ordered Zn0.75Cd0.25Te [P-43m]
functional: Stillinger-Weber (force field)
CdTe–ZnTe mixing energy (F-43m endmembers as reference): 6.916 meV/atom